F⁻ attack on a SiF3-OSi(OH)3 cluster representing SiO2 with Si–O bond rupture in aqueous medium, plus 3 explicit H2O, etchant conc. 1 M, proceeding associatively by ωB97M-V/C-PCM//B3LYP-D4 (remark: this method missed its lab check; the change with temperature is unreliable) → log10 of the Eyring rate constant per bond (s⁻¹) at 80 °C and 1 M etchant 5.3
cubic TiC, nitrogen interstitial migration, path: the lowest for long-range travel by RPBE (remark: a rival form or path lies close; not checked against measurements) → volume of migration, defined as +∂Em/∂p 1.9 Å3, rate of change of the diffusion barrier with equibiaxial tensile strain in the (001) plane, lowest value over orientations -49 meV/%, rate of change of the diffusion barrier with equibiaxial tensile strain in the (001) plane, highest value over orientations -30 meV/%, min. dE_m/dε over orientations (uniaxial stress ∥ [100], tensile ε > 0) -27 meV/%, (∂Em/∂ε)_max over orientations, uniaxial stress along [100], tension positive -12 meV/%